Calculated properties

Compound, Case, Functional, Remark, Result
V_O in TaN(001)/a-SiO2/TaN(001) with 4.0×10¹⁴ cm⁻² extra O, "d = 2.0 Å from the electrode's outermost plane, interface 2, 1 Si + 1 Ta coordination, 8.0×10¹³ cm^-2", DFT (PBEsol), "one site in one model; in the electrode's N vacancy, the O ends in a void beside the site; not checked against measurements", "E_scav(O), this site → interstitial in the electrode interior (negative = exothermic) 4.70 eV; ΔE(O at this site + existing V_N in electrode → O on the N site), negative if downhill 4.14 eV"
RuCl* → Ru* + Cl* on O-precovered Ru(0001) (11.8 O/nm²), slab cell with a surface area of 1.02 nm², rev-vdW-DF2, "this method missed its lab check on clean surfaces' barriers; the layer rearranges into a higher form than its reference, and a lower one may exist; no saddle, and the path may rise further; the top lies below the separated reactants or products", Ea along the proposed path (from the adsorbed reactant) 0.49 eV; maximum energy along the proposed path relative to the separately adsorbed products -0.05 eV
anatase TiO2 co-doped with 2 Y and 1 W on Ti sites per 8 formula units, "relaxed to zero stress, lowest-energy configuration sampled, SG P1, axes as in ideal anatase, a ≤ b", DFT (LDA), not checked against measurements; the anatase cell is partly reconstructed; includes local shifts around the defects, average polar shift of Ti in the a direction 0.001 Å; avg. Ti polar shift ∥ b 0.143 Å; mean Ti polar displacement along the c axis 0.012 Å
gas-phase dissociative electron attachment e⁻ + Cu(OtBu) → Cu + OtBu⁻, -, B2GP-PLYP-D3(BJ)//ωB97X-D3(BJ), not checked against measurements, thermodynamic threshold energy at 0 K 0.88 eV
an isolated pair of neutral Sb and Cs atoms, "lowest electronic state found, head-on collision, by centre-of-mass energy", scalar-relativistic r2SCAN, not checked against measurements, closest-approach distance at 1000 eV 0.747 Å; closest-approach distance at 3000 eV 0.536 Å
"clean Si(001)-2×1 with one Sn atom at the nearest top-layer site of the same type, not bonded to the site", "reaction SiH2Cl2(g) → SiHCl2* + H* (dissociative adsorption) at the two atoms of one dimer (bare Si and bare Si), in-plane supercell area 2.36 nm²", transition-state theory on HSE06-D3(BJ)//r2SCAN+rVV10, r2SCAN+rVV10 missed its lab check on barriers, log10 of the reaction rate per free site in s⁻¹ from the gas at 1 Torr and 400 °C 3.5; log10 of the reaction rate per free site in s⁻¹ from the gas at 1 Torr and 600 °C 3.1; log10 of the reaction rate per free site in s⁻¹ from the gas at 1 Torr and 800 °C 2.8; log10 of the reaction rate per free site in s⁻¹ from the gas at 1 Torr and 1000 °C 2.7; log10 of the rate constant in s⁻¹ from the adsorbed state at 400 °C 9.8; log10 of the rate constant in s⁻¹ from the adsorbed state at 600 °C 10.2
amorphous In-Ga-Zn oxide (In:Ga:Zn = 1:3:2), "O atom (bonded to 1 In, 1 Ga and 1 Zn; 2.98 Å from the defect) at an O vacancy (charge +2; the missing O was bonded to 3 Ga; nearest metals Ga at 2.3 Å, Ga at 2.6 Å, Ga at 2.8 Å, Ga at 2.8 Å and Zn at 2.9 Å)", LAK on r2SCAN geometries, such values missed their lab check; a learned potential made the glass, C_Q(¹⁷O) 5.00 MHz
surface reaction C2H5* → CH3CH* + H* on the Ni-terminated δ-Ni2Si(100) surface (axes b < a < c), -, r2SCAN+rVV10//rev-vdW-DF2, not checked against measurements, ΔE_rxn (species adsorbed separately) 0.42 eV